First-principles data

Calculations on a Mg-for-In substitution next to an O-site vacancy in cubic diindium trioxide (lowest-energy configuration for each charge state) with HSE06 hybrid DFT (remark: not checked against measurements) yield a hydrostatic strain-induced shift in formation energy for charge state q = +1 at ΔV/V = -1.5%, with EF at the valence band maximum of -36 meV, a hydrostatic strain-induced shift in formation energy for charge state q = +1 at ΔV/V = +1.5%, with EF at the valence band maximum of 25 meV, an E_f(ε) − E_f(0) for charge state q = +1 with EF at the VBM, biaxial strain ε = -2% in the (001) plane, most favorable orientation of -48 meV, an E_f(ε) − E_f(0) for charge state q = +1 with EF at the VBM, biaxial strain ε = +2% in the (001) plane, most favorable orientation of 33 meV, a strain-induced shift in formation energy for the lowest-energy defect orientation, uniaxial stress along [110], -1% strain, q = +1, EF = E_VBM of -30 meV and a strain-induced shift in formation energy for the lowest-energy defect orientation, uniaxial stress along [110], +1% strain, q = +1, EF = E_VBM of -17 meV.
With HSE06 on r²SCAN geometries, we obtain for a Ga atom (neighbours O at 1.83, 1.86, 1.89 and 1.91 Å; nearest metal In at 3.10 Å; 3.9 Å from the defect) at an O vacancy (charge +2; the missing O was bonded to 2 In and 1 Ga; nearest metals Ga at 2.0 Å, In at 2.4 Å, Zn at 2.8 Å, Ga at 2.8 Å and In at 2.8 Å) in low-density amorphous structure of InGaZnO₄ at 4.75 grams per cubic centimetre (remark: such values missed their lab check; a learned potential made the glass; includes a lasting rearrangement of the glass) a ⁷¹Ga quadrupolar coupling constant C_Q of 15.0 MHz and an asymmetry ηQ of the quadrupole coupling tensor of 0.35.
Calculations on the surface step AlH₂(N(CH₃)₂)* → AlH(N(CH₃)₂)* + H* on the Al/Co-terminated CoAl(110) surface with r²SCAN+rVV10//rev-vdW-DF2 (remark: the same calculation in rev-vdW-DF2 missed its lab check; the slab's lower magnetic state isn't used) yield an activation energy (Ea) relative to the adsorbed reactant state of 0.02 eV and an ETS relative to the gas-phase reactant of -4.07 eV.
With r2SCAN meta-GGA, we obtain for nickel solute at the Σ3[11̄0](112) symmetrical tilt grain boundary in body-centered cubic molybdenum (0.73 nm² per solute atom) (remark: not checked against measurements) an E_seg^FS (substitutional site in bulk Mo → most stable site on either fracture surface, negative = bound) of -1.06 eV.
Calculations on Pt₇Li (Fm3̄m, no. 225) (r²SCAN geometry) with r2SCAN meta-GGA yield a G/A (ballistic) across (001) of 1.39 ×10¹⁵ S/m², a G/A (ballistic) across (110) of 1.39 ×10¹⁵ S/m² and a G/A (ballistic) across (111) of 1.31 ×10¹⁵ S/m².
Calculations on a C atom (in C5H13O2Si; bonded to 3 H and O; 3.2 Å above the adsorbate-free surface's top heavy atom) of the adsorbed product of the step N-H* + Si(nPr)(OMe)3 → N-Si(nPr)(OMe)2* + MeOH on β-Si3N4(0001) with 6.0 NH2 and 6.0 NH per nm² (coverage 0.67 per nm²) with HSE06 ΔSCF on r²SCAN+rVV10 geometries (remark: its lab check passed, but had no case like this; the product may have lower forms) yield a C 1s core-level binding energy (CLBE, from the surface's pre-adsorption vacuum level, aligned to one measured peak) of 291.20 eV.
Calculations on a single P atom adsorbed on Cu(111) with transition-state theory on r²SCAN+rVV10 (remark: this method missed its lab check on barriers; only a scale, as the barrier is under 3 kT) yield an adatom hop rate per path along the easy diffusion direction at 25 °C of 2.6e+11 s⁻¹, an adatom hop rate per path along the easy diffusion direction at 100 °C of 4.6e+11 s⁻¹, an adatom hop rate per path along the easy diffusion direction at 250 °C of 8.8e+11 s⁻¹ and an adatom hop rate per path along the easy diffusion direction at 400 °C of 1.3e+12 s⁻¹.
With PBE0-D3(BJ), we obtain for the gas-phase reaction GeMe2 → GeMe + Me (remark: a structure keeps a stray imaginary mode) a BDE_298 of 261.7 kJ mol⁻¹ and an entropy of reaction, ΔS_rxn (T = 298 K, P = 1 bar) of 139 J/(mol K).
With optB88-vdW//rev-vdW-DF2, we obtain for atomic H adsorbed on Al/Ni-terminated NiAl(110) precovered with 0.6 Ni(Cp) per nm² (A = 1.64 nm²) (remark: the same calculation in rev-vdW-DF2 missed its lab check on clean surfaces; the clean surface's cell may differ in width) a shift in adsorption energy vs. the clean surface (positive if weaker) of -0.05 eV.
Calculations on an N atom (in C8H19HfN2; bonded to 2 C and Hf) of the adsorbed product of the step O-Hf(NEt2)3* → O-Hf(NEt2)(NEtCHMe)* + HNEt2 (earlier: Hf(NEt2)4 binds at O-H and loses NEt2 as HNEt2) on α-cristobalite SiO₂(101) surface with 4.9 single silanol groups per nm² (surface concentration Γ = 0.61 nm⁻²) with r²SCAN ΔSCF on r²SCAN+rVV10 geometries (remark: its lab check passed, but had no case like this; the product may have lower forms) yield a N 1s core-level binding energy (CLBE, from the surface's pre-adsorption vacuum level, aligned to one measured peak) of 402.33 eV.
Calculations on the gas-phase dissociative electron attachment e⁻ + ZnMe(vinyl) → ZnMe + C2H3⁻ with B2GP-PLYP-D3(BJ)//ωB97X-D3(BJ) (remark: not checked against measurements) yield a thermochemical threshold at 0 K of 2.86 eV.
Calculations on the elementary step *Al(CH₃)₃ + *WF₆ → *Al(CH₃)₃F + *WF₅ on the W(110) surface with optB88-vdW//rev-vdW-DF2 (remark: this method puts whole depositions too far uphill; an adsorbed state has a lower form, perhaps behind a barrier; a pose with a barely broken bond is lower) yield a reaction energy for separately adsorbed reactants and products of -1.77 eV.
Calculations on Ir at an interstitial site in monoclinic hafnium(IV) oxide (lowest-energy configuration for each charge state) with DD-r²SCAN (remark: not checked against measurements) yield a minimum principal component of the elastic dipole tensor, charge state +1, Fermi level at the valence band maximum (positive for expansion) of 6.4 eV, a P2 (principal elastic dipole components ordered P1 ≤ P2 ≤ P3, positive = expansive), q = +1, EF = E_VBM of 13.1 eV and an elastic dipole tensor, max. principal value (q = +1, EF at VBM, > 0 for expansion) of 22.6 eV.
Calculations on the elementary step *Al(N(CH₃)₂)(C₂H₅) → *Al(N(CH₃)₂) + *C₂H₅ on Al₃Ta(110) (Al termination) with rev-vdW-DF2 (remark: this method missed its lab check; the saddle has no imaginary mode on a rigid slab) yield an activation energy (Ea) relative to the adsorbed reactant state of 1.03 eV.
With rev-vdW-DF2//r²SCAN+rVV10, we obtain for the reaction H* + H* → H2(g) (recombinative desorption) at two bonded surface atoms (Ge-H and Sn-H) on Ge(110) surface covered with adsorbed hydrogen (surface supercell of 1.36 nm²) (remark: not checked against measurements; the surface rearranged as it relaxed) a reaction energy including product desorption of 0.52 eV, a reaction energy to the adsorbed products, before desorption of 0.47 eV and an E_des (product) of 0.05 eV.
Calculations on GaN (hexagonal, P63mc) with 6.25% Ge occupancy on the Ga site (2.7×10²¹ cm⁻³) (regularly spaced neutral dopants, constrained to the pristine r2SCAN cell, no SO coupling) with HSE06 on r²SCAN geometries (remark: not checked against measurements) yield a Fermi level relative to the conduction band minimum in the rigid-band model of the undoped host with the same number of electrons of 1.897 eV and an electronic density of states at EF from the undoped band structure, rigidly filled with the same number of conduction electrons of 3.6e+21 per eV per cm³.
With RPBE//rev-vdW-DF2, we obtain for MoO₂(HCl)N adsorbed on the Mo/N-terminated (001) surface of β-Mo₂N (remark: the same calculation in rev-vdW-DF2 missed its lab check; some starts fell apart, so it may be short-lived) a formation energy with Mo(s), HCl(g), NH₃(g), H₂O(g) and H₂(g) as reference species of -1.01 eV.
With r²SCAN on r²SCAN+rVV10 geometries, we obtain for a free-standing (100) film of 8 cation layers cut from anatase (I41/amd) TiO2 (2×1 cell, with 10 H2O taken up on each face per 72 Å² cell) (remark: not checked against measurements; some molecules are loosely bound and turn easily; sensitive to the arrangement of H) a magnitude of the vacuum-level offset between the two faces of 0.00 eV.
Calculations on a Zn atom (bonded to 3 O; to 4 O without the defect; 2.26 Å from the defect) at an O vacancy holding one H (charge +1; as H on metal; the missing O was bonded to 1 Ga and 2 Zn; nearest metals Ga at 1.9 Å, Zn at 2.0 Å, Zn at 2.3 Å, In at 3.0 Å and Ga at 3.4 Å) in amorphous In-Ga-Zn oxide (In:Ga:Zn = 5:1:3) with r2SCAN meta-GGA (remark: such values missed their lab check; a learned potential made the glass; the sign means little, as η is near 1) yield a ⁶⁷Zn C_Q of -43.4 MHz and an asymmetry ηQ of the quadrupole coupling tensor of 0.92.
Calculations on gaseous RuBr4 with r²SCAN-D4//PBE0-D3(BJ) yield an energy of the quintet relative to the singlet of -0.4 kJ/mol and a triplet energy relative to the singlet state of 19.1 kJ mol⁻¹.
With HSE06 hybrid DFT, we obtain for O-deficient site (V_O) with added H close to the a-Al₂O₃/a-InGaZn₄O₇ interface (0.1 Å from interface 1 on the amorphous Al₂O₃ side) (remark: one site in one model; the passivant doesn't stay bonded at the defect) a net spin moment of the cell at charge +3 of 0.00 μB, a shortest bond length of the H atom, to O, charge state +3 of 1.004 Å and an intrinsic atomic orbital charge, H atom, q = +3 of 0.36 e.
With PBE0-D3(BJ)//ωB97X-D3(BJ), we obtain for the gas-phase dissociative electron attachment e⁻ + Sb(OMe) → Sb⁻ + OCH3 (remark: not checked against measurements) a thermochemical threshold at 0 K of 1.33 eV.
Calculations on the Cu-doped Σ3 (111)[11̄0] coherent twin grain boundary of fcc Ir (Ir-site substitution, solute areal density 1.3 nm⁻²) with r²SCAN + Landauer transport (remark: this method missed its lab check on pure metals' clean boundaries; may not be converged) yield a ΔγGB (specific resistance change from the clean GB) of 0.0986 fΩ m², a resistance–area product (RA) of 0.196 fΩ m², an average reflection probability R of 27.1 % and an area-normalised Landauer conductance, G/A of 1.380 ×10¹⁵ S/m².
Calculations on the reaction H2S(g) → S(surface) + H2(g) on nickel (100) surface, bare before adsorption, with 1.0 × 10¹⁴ S atoms/cm² adsorbed (cell area 0.96 nm²) with r²SCAN+rVV10 (remark: this method missed its lab check) yield a cumulative average reaction energy up to this coverage, starting from zero of -2.95 eV.
Calculations on polar orthorhombic (space group No. 29) Hf₀.₅Zr₀.₅O₂ with Sc on 6.25% of cation sites, compensating V_O on 1.56% and uncompensated V_O on 3.12% of O sites (stress-free, Hf₁₅Zr₁₅Sc₂O₆₁ SQS supercell, one configuration) with DFT (PBEsol) (remark: not checked against measurements) yield a BH of 202 GPa and a VRH shear modulus of 98 GPa.
With rev-vdW-DF2, we obtain for the band of the bend of SiH bonded to two Si (mixed with the bend of H bonded to two Si; the lower in wavenumber of 2 such; one mode per cell) at the reacting site after the step Cl* + H* → HCl(g) (with both atoms from the first of two neighbouring top atoms that aren't dimerised (SiH-Cl and SiH-H); each site atom also has an outer H) on otherwise H-terminated Si(001)-2×1 (simulation cell of 2.4 nm²) (remark: the product may have lower forms) a harmonic frequency ω of 450 cm^-1.
With ωB97X-D3(BJ), we obtain for the product complex of the gas-phase silylation TaI5 + Si2H6 → Ta(SiH3)I4 + SiH3I (singlet) a S − ΣS(free reactants) at 298 K, 1 bar of -150.8 J/(mol K), a length of the extra tantalum-hydrogen bond connecting the two reaction partners of 2.03 Å, a Ta–H Mayer BO (additional inter-reactant bond) of 0.38, a length of the extra iodine-silicon bond connecting the two reaction partners of 3.05 Å, an I–Si Mayer BO (additional inter-reactant bond) of 0.25 and a Hirshfeld fragment charge (first reactant) of -0.01 e.
With DFT (PBEsol), we obtain for the Ag–vacancy pair moving on the Nb sublattice in body-centered cubic columbium (path: the lowest for long-range travel) (remark: a rival form or path lies close; this method missed its lab check) a lowest eigenvalue of the saddle-point elastic dipole tensor relative to the orientation-averaged ground state (positive for lattice expansion) of -3.9 eV, a second-largest eigenvalue of the migration dipole tensor P_sad − ⟨Pgs⟩, ground state averaged over its orientations, positive sign for dilation of 3.6 eV and a max. principal value of the migration dipole tensor, transition state minus orientational average of the ground state (> 0 for expansion) of 3.6 eV.
With PBEsol + defect scattering theory, we obtain for N at an interstitial site in elemental ruthenium (P6₃/mmc, no. 194) an isotropic average of the dilute-limit defect resistivity per at.% of 4.75 μΩ cm per at.%.
Calculations on the reaction SnOBr(g) → SnBr(g) + O(g) with CCSD(T)//ωB97X-D3(BJ) (remark: not checked against measurements) yield a bond dissociation energy D_0 of 3.33 eV.
With HISS, we obtain for vacant O site near the boundary between non-crystalline SiO₂ and non-crystalline InGaZnO₄ (model 2) (4.4 Å deep in the a-InGaZnO₄ layer measured from interface 2, bonded to 1 Ga, 1 In and 1 Zn) (remark: one site in one model; a metastable level in HSE06; the glass itself may hold the carrier; a nearby site is lower; a lower state of another sort isn't counted; the same calculation in HSE06 missed its lab check) a +1/0 trap level above the valence band edge of amorphous InGaZnO₄ of 2.88 eV.
Calculations on an O vacancy near the interface of SiO₂ on Si-strained Si₀.₇₅Ge₀.₂₅(110) (2-coordinate site (bonded to Si) in a-SiO₂, 5.5 Å away from interface 2, electron chemical potential at the Si₀.₇₅Ge₀.₂₅ VBM, O₂ molecules as reservoir) with HISS (remark: one site in one model; not checked against measurements) yield a defect formation energy E_f for q = +1 of 7.94 eV and a defect formation energy E_f for q = 0 of 6.53 eV.